DFT results

Task: estimate the r2SCAN result for wolframite InTaO4 (P2/c).
Answer: average vibrational frequency of the indium atoms 174 cm⁻¹, average vibrational frequency of the tantalum atoms 181 cm⁻¹ and average vibrational frequency of the oxygen atoms 460 cm⁻¹

Q: What does r2SCAN give for monoclinic RbBS3 (P2_1/c) (T = 300 K)?
A: The cubic anharmonicity of the forces at classical thermal amplitudes as a percentage of the harmonic term is 17, the percentage contribution of four-phonon processes to the scattering of heat-carrying phonons is 15 and the percent of lattice heat conduction due to interband phonon tunneling is 14.